- polar orthorhombic (Pca21) HfO2 with Y on 6.25% of the cation sites and P on 6.25% of the cation sites, stress-free, one quasi-random Hf28Y2P2O64 cell, uniform polarization reversal through the tetragonal structure: r²SCAN+rVV10 (remark: the tetragonal structure is distorted) V‡ per cation site 33.52 Å^3, calculated bandgap energy (at the transition state) 4.50 eV
- antipolar orthorhombic (Pbca) ZrO2 with S on 1.56% of the anion sites, stress-free, Zr32O63S cell: r²SCAN+rVV10 volume per cation 33.95 Å^3
- rock salt GaN with Ca on 25% of the cation sites and Nb on 12.5% of the cation sites, stress-free, one quasi-random Ga30Ca12Nb6N48 cell: r²SCAN+rVV10 volume per cation 23.11 Å^3
- Pca2₁ Hf₀.₅Zr₀.₅O₂ with 3.12% Al on cation sites and 1.56% H on anion sites, stress-free, one quasi-random Zr16Hf15AlO63H cell, uniform polarization reversal through the tetragonal structure: r²SCAN+rVV10 V‡ per cation site 33.44 Å^3, calculated bandgap energy (at the transition state) 4.74 eV